DFT results

- Pt3ZnS4O2 (Amm2, no. 38): r2SCAN (remark: doubtful: it includes the strain energy of another functional's geometry) formation energy -0.50 eV per atom
- TaVNb2Se10 (Pm, no. 6): PET-MAD-S 1.6 (machine-learned potential) formation energy -0.47 eV per atom
- AuCuSn2 (P-3m1, no. 164): RPBE formation energy -0.02 eV per atom
- ordered Cs0.25K0.75Br (Im-3m, no. 229): PBE formation energy -1.76 eV per atom